Task: estimate the r²SCAN result for a polar-face SiO2/4H-SiC structure with one Si atom near the interface replaced by B (1.5 Å into the amorphous SiO2 from interface 2, the C face, (000-1), of 4H-SiC against SiO2, at a site bonded to 1 C + 3 O) (remark: one site in one model; one charge is only metastable; the same calculation in HSE06 missed its lab check).
Answer: (+1/0) charge transition level above the VBM of 4H-SiC -0.16 eV